{"compound": "amorphous SiO2 with 4.1 OH per nm²", "system": "band of the skeletal bend at N bonded to two C and Hf (mixed with the skeletal bend at Hf bonded to two N and two O; one mode per cell) at the reacting site before the step O-H* + (O)2Hf(NEtMe)2* → (O)3Hf(NEtMe)* + HNEtMe (earlier: Hf(NEtMe)4 binds at O-H and loses NEtMe as HNEtMe, then the grafted group loses NEtMe as HNEtMe to another O-H), 1.5 nm² cell", "method": "rev-vdW-DF2", "remark": "not checked against measurements; one small patch, and a learned potential made the glass", "IR band intensity per simulation cell (electric field along the surface normal) [km/mol]": 4.1}